Computed values

We ran PBEsol + Boltzmann transport with a constant mean free path on MAX-phase V₂GeC (geometry optimized at the r²SCAN level) (remark: not checked against measurements) and found that its transverse orbital magnetoresistance Δρ/ρ (averaged over three axes, with field times mean free path at 100 T nm) is 0.67 %, its transverse orbital magnetoresistance Δρ/ρ (averaged over three axes, with field times mean free path at 1000 T nm) is 31 %, its longitudinal orbital magnetoresistance Δρ/ρ (averaged over three axes, with field times mean free path at 100 T nm) is 0.18 % and its longitudinal orbital magnetoresistance Δρ/ρ (averaged over three axes, with field times mean free path at 1000 T nm) is 5.4 %. We ran PBE0-D3(BJ) on the gas-phase reaction Al(CH3CH(CH2)CH3)Br2 → Al(CH3CHCH2)Br2 + CH3 (remark: not checked against measurements) and found that its reaction enthalpy at 298 K is 315.1 kJ/mol and its reaction entropy at 298 K and 1 bar is 169 J/(mol K). When an O atom (of a hydroxyl; neighbours In at 2.13 Å (which has 6 O), In at 2.27 Å (6 O), In at 2.30 Å (6 O); H at 1.003 Å; 1.0 Å from the defect) at interstitial H (charge +1; as a hydroxyl; nearest metals In at 2.5 Å, In at 2.7 Å, In at 2.7 Å, In at 2.9 Å and In at 3.0 Å) in amorphous In-Ga oxide (In:Ga = 3:1) is calculated with r²SCAN with half a core hole (remark: such values missed their lab check; a learned potential made the glass; includes a lasting rearrangement of the glass), the shift of the onset of the O K-edge absorption (relative to the same atom without the defect) is 2.17 eV and the shift of the centroid of the O K-edge absorption (relative to the same atom without the defect) is 1.59 eV. When clean p(2×2) Ge(100) with tilted (buckled) surface dimers and adsorbed SF₄ (molecularly adsorbed at 0.78 per nm²) is calculated with rev-vdW-DF2//r²SCAN+rVV10 (remark: the same calculation in r2SCAN+rVV10 missed its lab check; at best metastable, as a reacted form is lower in r2SCAN+rVV10), the adsorption energy (negative if bound) is -0.48 eV. When a Si atom (in Cl2Si; bonded to 2 Cl, and to 3 Co of the surface) of reacted SiHCl3 (split into Cl2Si (on Co), H (on Co) and Cl (on Co)) on bare Co(0001) (coverage 1.19 per nm²) is calculated with RPBE ΔSCF on r²SCAN+rVV10 geometries (remark: its lab check passed, but had no case like this; other products may be lower), the core-level Si 2p3/2 binding energy (from the Fermi level, calibrated to one measured line) is 100.36 eV. When Pt(111) slab with a NH₃ adsorbate layer (1.29 nm² of surface per periodic cell) is calculated with harmonic free energies on r²SCAN+rVV10//rev-vdW-DF2 (remark: rough, and ignores reactions), the equilibrium coverage (200 °C, under 10 Pa of NH3) is 0.8 per nm², the equilibrium coverage (300 °C, under 10 Pa of NH3) is 0.8 per nm² and the equilibrium coverage (400 °C, under 10 Pa of NH3) is 0.0 per nm². We ran transition-state theory on r²SCAN+rVV10 on MoO2Cl2 adsorbed on a full inhibitor layer of (dimethylamino)trimethylsilane (bound by SiMe3(NMe2) → SiC3H9* + C2H6N*; 0.8 per nm²) on pristine amorphous HfO₂ (cell footprint 1.19 nm²) (remark: not checked against measurements; one patch of a glass that a learned potential made; with estimated vibrations) and found that its Arrhenius activation energy of molecular desorption (400 °C) is 1.47 eV, its log10 of the prefactor of molecular desorption in s⁻¹ (400 °C) is 17.0, its log10 of the rate constant of molecular desorption in s⁻¹ (250 °C) is 2.8, its log10 of the rate constant of molecular desorption in s⁻¹ (400 °C) is 6.0 and its log10 of the rate constant of molecular desorption in s⁻¹ (550 °C) is 8.0. When the reaction O-H* + O-Hf(C5H5)(NMe2)2* → (O)2Hf(C5H5)(NMe2)* + HNMe2 (later ligand exchange; following O-H* + HfCp(NMe2)3 → O-Hf(C5H5)(NMe2)2* + HNMe2; the grafted Hf is bonded to one O and one OH of the surface) on hydroxyl-covered (0001) face of hexagonal La₂O₃ with an areal density of 10.0 OH nm⁻² (cell cross-section 1.20 nm² parallel to the surface) is calculated with rev-vdW-DF2//r²SCAN+rVV10 (remark: r2SCAN+rVV10 missed its lab check on barriers), the activation barrier is 0.21 eV, the reverse barrier (from the adsorbed products) is 0.40 eV and the overall barrier (largest rise from any state to a later one, desorption included) is 0.52 eV. We ran rev-vdW-DF2 on the splitting of surface-bound C₂H₅ into surface-bound CH₃CH and one hydrogen adatom on the nickel/silicon-terminated (010) face of NiSi (b the shortest axis, c the longest) and found that its C-H distance in the transition state (breaking bond) is 1.87 Å, its magnitude of the transition state's imaginary frequency (rigid slab) is 765 cm-1, its net Bader charge on the adsorbate in the transition state is -1.14 e and its zero-point correction to the forward barrier is -0.18 eV. When the reaction [Cu(H₂O)₄]⁺ + C₄H₅NO₄²⁻ ⇌ [Cu(C₄H₅NO₄)(H₂O)]⁻ + 3 H₂O in aqueous solution (ligand, in any protonation state: L-aspartate) is calculated with PBE0-D3(BJ)/SMD//B3LYP-D4 with no outer waters (remark: the same calculation in ωB97M-V/SMD missed its lab check; the method's mean absolute error on like measurements is 8.8 log units), the log10 of the binding constant at 25 °C is 13.6. We ran PBEsol on polar orthorhombic (Pca21) ZrO₂ with Y on 6.25% of the cation sites and Ta on 6.25% of the cation sites ((001) layer under equibiaxial strain of +2%, one Zr₂₈Y₂Ta₂O₆₄ special quasi-random cell, domain-wall-free switching through Pbcm with oxygen displaced across the cation layers) (remark: the same calculation in r2SCAN+rVV10 missed its lab check; real films switch at far lower fields) and found that its intrinsic coercive field from the path's steepest slope (forward) is 14.2 MV/cm and its intrinsic coercive field from the path's steepest slope (backward) is 14.4 MV/cm. When InP:O (F-43m, N_O = 3.1×10²⁰ cm⁻³, 1.56% of P sites) (periodically repeated neutral impurity, at the pure host's r2SCAN+rVV10 lattice constants, SOC not included) is calculated with LAK on r²SCAN geometries (remark: not checked against measurements; the conduction band edge is ill-defined), the shift on doping of the lowest level into which the conduction band edge splits is -0.758 eV, the spectral weight of the lowest level into which the conduction band edge splits is 29 %, the shift on doping of the second-lowest level into which the conduction band edge splits is 0.201 eV and the spectral weight of the second-lowest level into which the conduction band edge splits is 67 %.